Calculated properties

RPBE gives a (10-10)-oriented Ti3Nb2Sn3 surface (P6_3/mcm) a Cl adsorption energy (RPBE) of -2.32 eV, a ΔE_ads(OH) at the RPBE level of -1.70 eV and a RPBE ΔΔE_ads (Cl − OH) of -0.62 eV. RPBE gives a (010)-oriented uranium tetraaluminide surface (Cmmm) a Cl adsorption energy (RPBE) of -1.63 eV, a ΔE_ads(OH) at the RPBE level of -1.31 eV and a RPBE ΔΔE_ads (Cl − OH) of -0.32 eV. RPBE gives a (001)-oriented TaNi6Sn surface (Pmm2) a Cl adsorption energy (RPBE) of -1.73 eV, a ΔE_ads(OH) at the RPBE level of -1.36 eV and a RPBE ΔΔE_ads (Cl − OH) of -0.37 eV. RPBE gives the (210) surface of MgNiAs (Pnma) a Cl adsorption energy (RPBE) of -0.97 eV.